First-principles data

Compound  Case  Method  Substitution energy [eV]
orthorhombic Cu<sub>2</sub>GeSe<sub>3</sub>  phosphorus replacing selenium (next to 3 Cu and 1 Ge), 1 in 15  PET-OMat-S (machine-learned potential)  0.59